Computed values

Task: estimate the DFT (r2SCAN) result for an In atom (neighbours O at 2.02, 2.03, 2.05, 2.21 and 2.44 Å; nearest metal Ga at 3.14 Å; 4.86 Å from the defect) at an O vacancy (charge +1; the missing O was bonded to 2 In and 2 Ga; nearest metals Ga at 1.9 Å, In at 2.1 Å, Ga at 2.5 Å, In at 2.6 Å and Ga at 3.4 Å) in amorphous InGaZnO4 of low density (5.53 g/cm³) (remark: a learned potential made the glass; this form is never the stable one in HSE06).
Answer: s-channel spin population in the atom's projector augmented-wave sphere 0.004 electrons, α minus β p-electron population in the atom's PAW sphere 0.003 electrons and d-projected spin population within the atomic PAW sphere 0.000 electrons

Q: What does LAK on r²SCAN geometries give for an H atom (neighbours Ga at 1.69 Å (which has 3 O), Zn at 1.85 Å (3 O), Zn at 1.92 Å (3 O); nearest O at 2.55 and 2.73 Å) at an O vacancy holding one H (charge 0; as H on metal; the missing O was bonded to 1 Ga and 3 Zn; nearest metals Zn at 1.8 Å, Ga at 1.8 Å, Zn at 2.9 Å, Zn at 3.4 Å and Zn at 3.4 Å) in amorphous mixed oxide of indium, gallium and zinc in the atomic proportions 1:1:2 (remark: a learned potential made the glass; this form is never the stable one in HSE06)?
A: The s-channel spin population in the atom's projector augmented-wave sphere is 0.001 electrons.

Task: estimate the HSE06 on r²SCAN geometries result for an H atom (neighbours Ga at 1.59 Å (which has 3 O), Ga at 2.02 Å (4 O); nearest O at 2.73 and 2.74 Å) at an O vacancy holding two H (charge +1; as one H on metal and a hydroxyl; the missing O was bonded to 3 Ga; nearest metals Ga at 1.9 Å, Ga at 1.9 Å, Ga at 2.5 Å, Ga at 3.3 Å and Ga at 3.5 Å) in Ga$_2$O$_3$ in the amorphous state (remark: a learned potential made the glass; this form is never the stable one in HSE06).
Answer: s-channel spin population in the atom's projector augmented-wave sphere 0.000 electrons

Q: What does DFT (r2SCAN) give for a Ga atom (neighbours O at 1.87, 1.88, 1.88, 1.93 and 2.11 Å; nearest metal Ga at 3.12 Å; 5.09 Å from the defect) at an O vacancy holding one H (charge 0; as H on metal; the missing O was bonded to 3 In and 1 Ga; nearest metals In at 1.6 Å, Ga at 2.2 Å, In at 2.3 Å, In at 3.3 Å and Ga at 3.6 Å) in amorphous indium gallium oxide with an atomic In:Ga ratio of 1:1 (remark: a learned potential made the glass; this form is never the stable one in HSE06)?
A: The s-channel spin population in the atom's projector augmented-wave sphere is 0.001 electrons, the α minus β p-electron population in the atom's PAW sphere is 0.002 electrons and the d-projected spin population within the atomic PAW sphere is 0.001 electrons.

Task: estimate the LAK on r²SCAN geometries result for a Ga atom (neighbours O at 1.85, 1.86 and 1.90 Å; nearest metal In at 3.03 Å; 1.81 Å from the defect) with the most spin in its sphere at an O vacancy (charge +1; the missing O was bonded to 2 In, 1 Ga and 1 Zn; nearest metals Ga at 1.8 Å, In at 2.2 Å, In at 2.6 Å, Zn at 2.7 Å and Ga at 3.7 Å) in amorphous mixed oxide of indium, gallium and zinc in the atomic proportions 3:1:2 (remark: a learned potential made the glass; it may ionize in a larger cell; this form is never the stable one in HSE06).
Answer: s-channel spin population in the atom's projector augmented-wave sphere 0.138 electrons, α minus β p-electron population in the atom's PAW sphere 0.109 electrons and d-projected spin population within the atomic PAW sphere 0.001 electrons

Task: estimate the DFT (r2SCAN) result for an In atom (neighbours O at 2.11, 2.15, 2.18 and 2.19 Å; nearest metal Zn at 2.96 Å; 2.11 Å from the defect) at an O vacancy holding one H (charge 0; as H on metal; the missing O was bonded to 3 In; nearest metals In at 1.9 Å, In at 2.1 Å, In at 2.5 Å, Zn at 2.6 Å and In at 3.6 Å) in amorphous mixed oxide of indium, gallium and zinc in the atomic proportions 3:1:1 (remark: a learned potential made the glass; this form is never the stable one in HSE06).
Answer: s-channel spin population in the atom's projector augmented-wave sphere 0.056 electrons, α minus β p-electron population in the atom's PAW sphere 0.064 electrons and d-projected spin population within the atomic PAW sphere 0.008 electrons

Q: What does LAK on r²SCAN geometries give for a Ga atom (neighbours O at 1.85, 1.88, 1.90 and 2.28 Å; nearest metal Ga at 2.91 Å; 4.4 Å from the defect) with the most spin in its sphere at an O vacancy holding one H (charge 0; as H on metal; the missing O was bonded to 3 Ga; nearest metals Ga at 1.8 Å, Ga at 1.9 Å, Ga at 2.3 Å, Ga at 2.9 Å and Ga at 3.3 Å) in amorphous gallium zinc oxide with an atomic Ga:Zn ratio of 5:1 (remark: a learned potential made the glass; this form is never the stable one in HSE06)?
A: The s-channel spin population in the atom's projector augmented-wave sphere is 0.087 electrons, the α minus β p-electron population in the atom's PAW sphere is 0.093 electrons and the d-projected spin population within the atomic PAW sphere is 0.013 electrons.

Task: estimate the LAK on r²SCAN geometries result for an H atom (neighbours Zn at 1.68 Å (which has 3 O), Ga at 2.08 Å (4 O); nearest O at 2.41 and 2.53 Å; H at 1.52 Å) with the most spin in its sphere at an O vacancy holding two H (charge +1; as two H on metals; the missing O was bonded to 2 Ga and 1 Zn; nearest metals Ga at 2.0 Å, Zn at 2.0 Å, Ga at 2.4 Å, Zn at 3.1 Å and Ga at 3.2 Å) in amorphous gallium zinc oxide with an atomic Ga:Zn ratio of 1:1 (remark: a learned potential made the glass; the structure isn't a minimum in HSE06; this form is never the stable one in HSE06).
Answer: s-channel spin population in the atom's projector augmented-wave sphere 0.157 electrons

Q: What does LAK on r²SCAN geometries give for an In atom (neighbours O at 2.06, 2.10, 2.13, 2.14 and 2.36 Å; nearest metal In at 3.35 Å; 5.59 Å from the defect) at an O vacancy holding one H (charge 0; as H on metal; the missing O was bonded to 1 In, 1 Ga and 1 Zn; nearest metals Ga at 1.9 Å, In at 2.0 Å, Zn at 2.3 Å, In at 2.8 Å and Ga at 3.0 Å) in amorphous mixed oxide of indium, gallium and zinc in the atomic proportions 3:2:1 (remark: a learned potential made the glass; it may ionize in a larger cell; this form is never the stable one in HSE06)?
A: The s-channel spin population in the atom's projector augmented-wave sphere is 0.003 electrons, the α minus β p-electron population in the atom's PAW sphere is 0.001 electrons and the d-projected spin population within the atomic PAW sphere is 0.000 electrons.

Task: estimate the DFT (r2SCAN) result for a Zn atom (neighbours O at 1.91, 1.92 and 2.10 Å; nearest metal Zn at 2.78 Å; 1.91 Å from the defect) at an O vacancy (charge +1; the missing O was bonded to 1 In and 2 Zn; nearest metals Zn at 1.9 Å, Zn at 1.9 Å, In at 2.1 Å, Zn at 3.3 Å and Zn at 3.4 Å) in amorphous In-Zn oxide (In:Zn = 1:2) (remark: a learned potential made the glass; this form is never the stable one in HSE06).
Answer: s-channel spin population in the atom's projector augmented-wave sphere 0.028 electrons, α minus β p-electron population in the atom's PAW sphere 0.033 electrons and d-projected spin population within the atomic PAW sphere 0.004 electrons

Task: estimate the DFT (r2SCAN) result for an In atom (neighbours O at 2.11, 2.15, 2.16 and 2.22 Å; nearest metal In at 3.02 Å; 3.68 Å from the defect) with the most spin in its sphere at an O vacancy holding one H (charge 0; as H on metal; the missing O was bonded to 3 In and 1 Zn; nearest metals In at 2.0 Å, In at 2.1 Å, Zn at 2.4 Å, Zn at 3.2 Å and Zn at 3.2 Å) in amorphous In-Ga-Zn oxide (In:Ga:Zn = 2:1:3) (remark: a learned potential made the glass; it may ionize in a larger cell; this form is never the stable one in HSE06).
Answer: s-channel spin population in the atom's projector augmented-wave sphere 0.092 electrons, α minus β p-electron population in the atom's PAW sphere 0.043 electrons and d-projected spin population within the atomic PAW sphere 0.006 electrons

Q: What does LAK on r²SCAN geometries give for an In atom (neighbours O at 2.09, 2.12, 2.19, 2.19 and 2.20 Å; nearest metal Zn at 3.04 Å; 2.13 Å from the defect) at an O vacancy (charge +1; the missing O was bonded to 2 In and 2 Zn; nearest metals Zn at 1.9 Å, In at 2.0 Å, In at 2.1 Å, Zn at 2.3 Å and Zn at 3.1 Å) in amorphous indium zinc oxide with an atomic In:Zn ratio of 1:1 (remark: a learned potential made the glass; it may ionize in a larger cell; this form is never the stable one in HSE06)?
A: The s-channel spin population in the atom's projector augmented-wave sphere is 0.012 electrons, the α minus β p-electron population in the atom's PAW sphere is 0.017 electrons and the d-projected spin population within the atomic PAW sphere is 0.010 electrons.

Q: What does DFT (r2SCAN) give for an O atom (neighbours Ga at 1.91 Å (which has 3 O), Ga at 1.92 Å (4 O), Ga at 1.92 Å (4 O), Zn at 2.36 Å (4 O); 3.17 Å from the defect) at an O vacancy (charge +1; the missing O was bonded to 2 Ga and 1 Zn; nearest metals Zn at 1.6 Å, Ga at 1.7 Å, Ga at 2.7 Å, Ga at 3.2 Å and Ga at 3.5 Å) in amorphous gallium zinc oxide with an atomic Ga:Zn ratio of 2:1 (remark: a learned potential made the glass; this form is never the stable one in HSE06)?
A: The s-channel spin population in the atom's projector augmented-wave sphere is 0.004 electrons and the α minus β p-electron population in the atom's PAW sphere is 0.058 electrons.

Q: What does HSE06 on r²SCAN geometries give for an In atom (neighbours O at 2.15, 2.16, 2.17 and 2.23 Å; nearest metal Zn at 2.95 Å; 1.94 Å from the defect) with the most spin in its sphere at an O vacancy (charge +1; the missing O was bonded to 4 In; nearest metals In at 1.9 Å, In at 2.1 Å, In at 2.4 Å, In at 2.9 Å and In at 3.7 Å) in amorphous indium zinc oxide with an atomic In:Zn ratio of 5:1 (remark: a learned potential made the glass; it may ionize in a larger cell; this form is never the stable one in HSE06)?
A: The s-channel spin population in the atom's projector augmented-wave sphere is 0.117 electrons, the α minus β p-electron population in the atom's PAW sphere is 0.060 electrons and the d-projected spin population within the atomic PAW sphere is 0.008 electrons.

Q: What does HSE06 on r²SCAN geometries give for a Zn atom (neighbours O at 1.91, 1.97, 2.06, 2.10 and 2.47 Å; nearest metal Zn at 2.91 Å; 3.53 Å from the defect) at interstitial H (charge 0; as H on metal; nearest metals Zn at 1.9 Å, Zn at 1.9 Å, Zn at 2.8 Å, Ga at 2.9 Å and Ga at 3.4 Å) in amorphous Ga-Zn oxide (Ga:Zn = 1:2) (remark: a learned potential made the glass; the structure isn't a minimum in HSE06; this form is never the stable one in HSE06)?
A: The s-channel spin population in the atom's projector augmented-wave sphere is -0.001 electrons, the α minus β p-electron population in the atom's PAW sphere is 0.000 electrons and the d-projected spin population within the atomic PAW sphere is 0.002 electrons.

Task: estimate the HSE06 on r²SCAN geometries result for an In atom (neighbours O at 2.10, 2.10, 2.11, 2.13 and 2.20 Å; nearest metal Ga at 2.98 Å; 5.59 Å from the defect) at an O vacancy holding one H (charge 0; as H on metal; the missing O was bonded to 1 In, 1 Ga and 1 Zn; nearest metals Ga at 1.8 Å, In at 2.1 Å, Zn at 2.5 Å, Ga at 2.9 Å and Zn at 3.1 Å) in amorphous mixed oxide of indium, gallium and zinc in the atomic proportions 1:2:1 (remark: a learned potential made the glass; it may ionize in a larger cell; this form is never the stable one in HSE06).
Answer: s-channel spin population in the atom's projector augmented-wave sphere 0.007 electrons, α minus β p-electron population in the atom's PAW sphere 0.004 electrons and d-projected spin population within the atomic PAW sphere 0.001 electrons

Q: What does HSE06 on r²SCAN geometries give for a Zn atom (neighbours O at 2.02, 2.05, 2.06 and 2.24 Å; H at 1.76 Å; nearest metal Zn at 2.76 Å; 1.76 Å from the defect) at interstitial H (charge 0; as H on metal; nearest metals Zn at 1.7 Å, Zn at 1.8 Å, Zn at 2.5 Å, Zn at 2.8 Å and Zn at 2.8 Å) in amorphous indium zinc oxide with an atomic In:Zn ratio of 1:3 (remark: a learned potential made the glass; the structure isn't a minimum in HSE06; this form is never the stable one in HSE06)?
A: The s-channel spin population in the atom's projector augmented-wave sphere is -0.008 electrons, the α minus β p-electron population in the atom's PAW sphere is 0.023 electrons and the d-projected spin population within the atomic PAW sphere is 0.044 electrons.

Q: What does HSE06 on r²SCAN geometries give for a Ga atom (neighbours O at 1.86, 1.88, 1.88 and 1.94 Å; nearest metal Ga at 3.04 Å; 3.99 Å from the defect) at an O vacancy holding one H (charge 0; as H on metal; the missing O was bonded to 1 Ga and 3 Zn; nearest metals Zn at 1.4 Å, Ga at 1.8 Å, Ga at 3.2 Å, Zn at 3.4 Å and Ga at 3.6 Å) in amorphous mixed oxide of indium, gallium and zinc in the atomic proportions 1:3:2 (remark: a learned potential made the glass; this form is never the stable one in HSE06)?
A: The s-channel spin population in the atom's projector augmented-wave sphere is 0.002 electrons, the α minus β p-electron population in the atom's PAW sphere is 0.002 electrons and the d-projected spin population within the atomic PAW sphere is 0.000 electrons.

Q: What does LAK on r²SCAN geometries give for a Ga atom (neighbours O at 1.81, 1.83 and 1.87 Å; nearest metal In at 3.02 Å; 1.81 Å from the defect) with the most spin in its sphere at an O vacancy (charge +1; the missing O was bonded to 2 In, 1 Ga and 1 Zn; nearest metals Ga at 1.8 Å, In at 2.0 Å, Zn at 2.4 Å, In at 2.7 Å and In at 3.6 Å) in amorphous mixed oxide of indium, gallium and zinc in the atomic proportions 5:1:6 (remark: a learned potential made the glass; this form is never the stable one in HSE06)?
A: The s-channel spin population in the atom's projector augmented-wave sphere is 0.063 electrons, the α minus β p-electron population in the atom's PAW sphere is 0.096 electrons and the d-projected spin population within the atomic PAW sphere is 0.011 electrons.

Task: estimate the DFT (r2SCAN) result for a Ga atom (neighbours O at 1.81, 1.81 and 1.81 Å; nearest metal Ga at 2.73 Å; 1.76 Å from the defect) at an O vacancy (charge +1; the missing O was bonded to 2 Ga and 1 Zn; nearest metals Ga at 1.6 Å, Ga at 1.8 Å, Zn at 2.5 Å, Ga at 3.4 Å and Zn at 3.5 Å) in amorphous In-Ga-Zn oxide (In:Ga:Zn = 1:3:6) (remark: a learned potential made the glass; this form is never the stable one in HSE06).
Answer: s-channel spin population in the atom's projector augmented-wave sphere 0.026 electrons, α minus β p-electron population in the atom's PAW sphere 0.073 electrons and d-projected spin population within the atomic PAW sphere 0.016 electrons